| Formula | System | Functional | Remark | Result |
|---|---|---|---|---|
| substrate-free ultrathin film of anatase-type TiO₂ (parent space group I41/amd, (112) orientation, 6 cation layers) | 1 HCl adsorbed on each surface per 29 Å² cell | r²SCAN+rVV10 | not checked against measurements | surface stress along the cell's 5.34 Å edge (positive if tensile) -2.04 N/m; surface stress perpendicular to the cell's 5.34 Å edge (positive if tensile) -0.17 N/m; magnitude of the shear surface stress along the cell's 5.34 Å edge 0.53 N/m |
| Si(100)-(2×1) with 0.5 ML NH₂ and 0.5 ML H (one of each on every dimer, NH₂ all on one side of the row) | band of the bend of SiH bonded to three Si (2 modes per cell) at the reacting site after the step N-H* + SiMe3(NMe2) → N-SiMe3* + HNMe2, computational cell 1.2 nm² in area | GGA-PBEsol | the product may have lower forms | harmonic wavenumber (intensity-weighted mean) 580 cm-1 |